formula	space group	theory	result
triclinic Mn5CsS8	P1, #1	r²SCAN	calculated band gap 0.32 eV
tetragonal SnGa5Ti4	P4/m, #83	r²SCAN	ρλ along the worst axis 29.7 ×10⁻¹⁶ Ω m²